{"compound": "Nb2 O12 Sr7", "space_group": "R32, no. 155", "system": "(01-12) surface", "method": "r²SCAN", "remark": "on (01−12), nearest to O and Sr", "barrier to splitting adsorbed H2 in r2SCAN [eV]": 0.13, "transition-state energy for splitting H2 in r2SCAN [eV]": -0.08}
{"compound": "Mg2 N2 Sr1", "space_group": "P-3m1, no. 164", "system": "(01-11) surface", "method": "r²SCAN", "remark": "on (01−11), nearest to N and Sr", "barrier to splitting adsorbed H2 in r2SCAN [eV]": 0.04, "transition-state energy for splitting H2 in r2SCAN [eV]": -0.02}
{"compound": "Cu14 H16 Ni15 Ti1", "space_group": "P1, no. 1", "system": "(0 0 1) surface", "method": "r²SCAN", "remark": "on the TiNi4H5 side of (001), next to Ni", "barrier to splitting adsorbed H2 in r2SCAN [eV]": 0.32, "transition-state energy for splitting H2 in r2SCAN [eV]": 0.04}
{"compound": "CrB-type YGe", "system": "(0 1 0) surface", "method": "r²SCAN", "remark": "on (010), next to Y", "barrier to splitting adsorbed H2 in r2SCAN [eV]": 0.46, "barrier to splitting gaseous H2 in r2SCAN [eV]": 0.3, "energy of H2's fragments side by side in r2SCAN [eV]": -0.73, "transition-state energy for splitting H2 in r2SCAN [eV]": 0.30}
{"compound": "W7 Zn1", "space_group": "Im-3m, no. 229", "system": "(1 1 0) surface", "method": "r²SCAN", "remark": "on the W3Zn side of (110), next to W", "barrier to splitting adsorbed H2 in r2SCAN [eV]": 0.04, "energy of H2's fragments side by side in r2SCAN [eV]": -1.75, "transition-state energy for splitting H2 in r2SCAN [eV]": -0.69}
{"compound": "La3 Mg1 O1", "space_group": "Pm-3m, no. 221", "system": "(1 0 0) surface", "method": "r²SCAN", "remark": "on the La2O side of (100), next to La", "barrier to splitting adsorbed H2 in r2SCAN [eV]": 0.10, "energy of H2's fragments side by side in r2SCAN [eV]": -1.30, "transition-state energy for splitting H2 in r2SCAN [eV]": -0.12}
{"compound": "Rh2 Sn1 Te1", "space_group": "P2_1/m, no. 11", "system": "(0 0 1) surface", "method": "r²SCAN", "remark": "on (001), next to Rh", "barrier to splitting adsorbed H2 in r2SCAN [eV]": 0.14, "transition-state energy for splitting H2 in r2SCAN [eV]": -0.21, "energy of H2's fragments side by side in r2SCAN [eV]": -0.23}
{"compound": "Co2 Ga4 Ge1 Zn1", "space_group": "P2, no. 3", "system": "(1 1 1) surface", "method": "r²SCAN", "remark": "on the CoGa2 side of (111), next to Co", "barrier to splitting adsorbed H2 in r2SCAN [eV]": 0.10, "transition-state energy for splitting H2 in r2SCAN [eV]": -0.55, "energy of H2's fragments side by side in r2SCAN [eV]": -0.60}
{"compound": "Cu4 Ni1 Zn1", "space_group": "Pmma, no. 51", "system": "(1 1 3) surface", "method": "r²SCAN", "remark": "on (113), nearest to Ni", "barrier to splitting adsorbed H2 in r2SCAN [eV]": 0.03, "energy of H2's fragments side by side in r2SCAN [eV]": -1.26, "transition-state energy for splitting H2 in r2SCAN [eV]": -0.42}
{"compound": "K2MgSnO4", "space_group": "P2/c", "system": "(10-1) surface", "method": "r²SCAN", "remark": "on (10−1), next to K and O", "barrier to splitting adsorbed H2 in r2SCAN [eV]": 0.58, "barrier to splitting gaseous H2 in r2SCAN [eV]": 0.48, "energy of H2's fragments side by side in r2SCAN [eV]": 0.48, "transition-state energy for splitting H2 in r2SCAN [eV]": 0.48}
{"compound": "Cu1 Ga2 In4 Rh5", "space_group": "Pmmn, no. 59", "system": "(0 0 1) surface", "method": "r²SCAN", "remark": "on the second side of (001), next to Rh", "barrier to splitting adsorbed H2 in r2SCAN [eV]": 0.01, "transition-state energy for splitting H2 in r2SCAN [eV]": -0.33, "energy of H2's fragments side by side in r2SCAN [eV]": -0.65}
{"compound": "Cu2 Ge1 Ni2 Zn3", "space_group": "Pn-3m, no. 224", "system": "(1 1 0) surface", "method": "r²SCAN", "remark": "on the NiCuZn2 side of (110), next to Ni", "barrier to splitting adsorbed H2 in r2SCAN [eV]": 0.03}
{"compound": "Ba1 La1 N1 O3 Si1", "space_group": "Pnma, no. 62", "system": "(0 0 1) surface", "method": "r²SCAN", "remark": "on (001), next to Ba, La and N", "barrier to splitting adsorbed H2 in r2SCAN [eV]": 0.10, "transition-state energy for splitting H2 in r2SCAN [eV]": -0.05, "energy of H2's fragments side by side in r2SCAN [eV]": -0.82}
{"compound": "Ge16 Hf6 Sc1 Ta1", "space_group": "Cmm2, no. 35", "system": "(0 1 1) surface", "method": "r²SCAN", "remark": "on the second side of (011), next to Ta", "barrier to splitting adsorbed H2 in r2SCAN [eV]": 0.13}
{"compound": "Al1 In2 Rh3", "space_group": "P2/m, no. 10", "system": "(0 0 1) surface", "method": "r²SCAN", "remark": "on (001), next to Rh", "barrier to splitting adsorbed H2 in r2SCAN [eV]": 0.04, "transition-state energy for splitting H2 in r2SCAN [eV]": -0.11, "energy of H2's fragments side by side in r2SCAN [eV]": -0.18}
{"compound": "ordered RhIn0.5Ga0.5", "space_group": "Fm-3m, no. 225", "system": "(1 1 0) surface", "method": "r²SCAN", "remark": "on (110), next to Rh", "barrier to splitting adsorbed H2 in r2SCAN [eV]": 0.03, "transition-state energy for splitting H2 in r2SCAN [eV]": -0.50, "energy of H2's fragments side by side in r2SCAN [eV]": -0.55}
{"compound": "Hg2 Ir3 Sc4", "space_group": "I4/mmm, no. 139", "system": "(1 1 0) surface", "method": "r²SCAN", "remark": "on (110), nearest to Sc", "barrier to splitting adsorbed H2 in r2SCAN [eV]": 0.10, "transition-state energy for splitting H2 in r2SCAN [eV]": -0.07}
{"compound": "Hg7 Mg8 Ti1", "space_group": "P4/mmm, no. 123", "system": "(1 1 4) surface", "method": "r²SCAN", "remark": "on (114), next to Ti", "barrier to splitting adsorbed H2 in r2SCAN [eV]": 0.09, "transition-state energy for splitting H2 in r2SCAN [eV]": -0.31}
{"compound": "Ca1 Ge2 Ni1", "space_group": "Cmcm, no. 63", "system": "(1 3 1) surface", "method": "r²SCAN", "remark": "on (131), next to Ni", "barrier to splitting adsorbed H2 in r2SCAN [eV]": 0.20, "transition-state energy for splitting H2 in r2SCAN [eV]": -0.21, "energy of H2's fragments side by side in r2SCAN [eV]": -0.36}
{"compound": "MgNi2Ga2", "space_group": "P-3m1", "system": "(11-20) surface", "method": "r²SCAN", "remark": "on (11−20), next to Ni", "barrier to splitting adsorbed H2 in r2SCAN [eV]": 0.02, "transition-state energy for splitting H2 in r2SCAN [eV]": -0.34, "energy of H2's fragments side by side in r2SCAN [eV]": -1.00}
{"compound": "As1 Ga1 Ni5 Zn3", "space_group": "R3m, no. 160", "system": "(0001) surface", "method": "r²SCAN", "remark": "on the second side of (0001), next to Ni", "barrier to splitting adsorbed H2 in r2SCAN [eV]": 0.31, "transition-state energy for splitting H2 in r2SCAN [eV]": -0.20}
{"compound": "Au15 Cu2 In2 Nb1", "space_group": "Pm, no. 6", "system": "(1 0 0) surface", "method": "r²SCAN", "remark": "on the Cu side of (100), next to Au and Cu", "barrier to splitting adsorbed H2 in r2SCAN [eV]": 0.63, "barrier to splitting gaseous H2 in r2SCAN [eV]": 0.44, "energy of H2's fragments side by side in r2SCAN [eV]": 0.10, "transition-state energy for splitting H2 in r2SCAN [eV]": 0.44}
{"compound": "Na3 O6 Sr2 Ta1", "space_group": "Fddd, no. 70", "system": "(1 0 3) surface", "method": "r²SCAN", "remark": "on (103), nearest to O", "barrier to splitting adsorbed H2 in r2SCAN [eV]": 0.10, "energy of H2's fragments side by side in r2SCAN [eV]": -0.24, "transition-state energy for splitting H2 in r2SCAN [eV]": 0.00}
{"compound": "Ge8 Hf2 Nb1 Sc1", "space_group": "Imm2, no. 44", "system": "(1 1 6) surface", "method": "r²SCAN", "remark": "on the HfNbGe6 side of (116), next to Nb", "barrier to splitting adsorbed H2 in r2SCAN [eV]": 0.42, "transition-state energy for splitting H2 in r2SCAN [eV]": -0.01}
{"compound": "Bi2 Mg1 Ni1 Y1", "space_group": "R3m, no. 160", "system": "(01-18) surface", "method": "r²SCAN", "remark": "on the first side of (01−18), next to Ni", "barrier to splitting adsorbed H2 in r2SCAN [eV]": 0.20, "transition-state energy for splitting H2 in r2SCAN [eV]": -0.32, "energy of H2's fragments side by side in r2SCAN [eV]": -0.38}
{"compound": "Cd1 Rh8 Sb8 Zn7", "space_group": "Immm, no. 71", "system": "(1 0 1) surface", "method": "r²SCAN", "remark": "on the Rh side of (101), next to Rh", "barrier to splitting adsorbed H2 in r2SCAN [eV]": 0.13, "energy of H2's fragments side by side in r2SCAN [eV]": -0.40, "transition-state energy for splitting H2 in r2SCAN [eV]": -0.39}
{"compound": "strontium orthostannate", "space_group": "Pbam, no. 55", "system": "(1 1 1) surface", "method": "r²SCAN", "remark": "on (111), next to O and Sr", "barrier to splitting adsorbed H2 in r2SCAN [eV]": 0.09, "transition-state energy for splitting H2 in r2SCAN [eV]": -0.02, "energy of H2's fragments side by side in r2SCAN [eV]": -0.36}
{"compound": "Sc2O", "space_group": "P-3m1", "system": "(01-11) surface", "method": "r²SCAN", "remark": "on (01−11), next to Sc", "barrier to splitting adsorbed H2 in r2SCAN [eV]": 0.09, "transition-state energy for splitting H2 in r2SCAN [eV]": -0.04, "energy of H2's fragments side by side in r2SCAN [eV]": -1.07}
{"compound": "Cu4 Ge2 Pd1 Rh4 Zn7", "space_group": "P4/mmm, no. 123", "system": "(1 0 9) surface", "method": "r²SCAN", "remark": "on (109), next to Rh", "barrier to splitting adsorbed H2 in r2SCAN [eV]": 0.05, "transition-state energy for splitting H2 in r2SCAN [eV]": -0.24}
{"compound": "Ga3 Ni4 Sb1", "space_group": "R3, no. 146", "system": "(10-11) surface", "method": "r²SCAN", "remark": "on the NiGa side of (10−11), next to Ni", "barrier to splitting adsorbed H2 in r2SCAN [eV]": 0.27, "transition-state energy for splitting H2 in r2SCAN [eV]": -0.25, "energy of H2's fragments side by side in r2SCAN [eV]": -0.30}
{"compound": "As1 Ca1 Pd1", "space_group": "I4_1md, no. 109", "system": "(1 1 6) surface", "method": "r²SCAN", "remark": "on the Pd side of (116), next to Pd", "barrier to splitting adsorbed H2 in r2SCAN [eV]": 0.04, "transition-state energy for splitting H2 in r2SCAN [eV]": -0.21}
{"compound": "Ti4PdZnGa10", "space_group": "P4/mmm", "system": "(221) surface", "method": "r²SCAN", "remark": "on (221), next to Ti", "barrier to splitting adsorbed H2 in r2SCAN [eV]": 0.43, "transition-state energy for splitting H2 in r2SCAN [eV]": -0.01}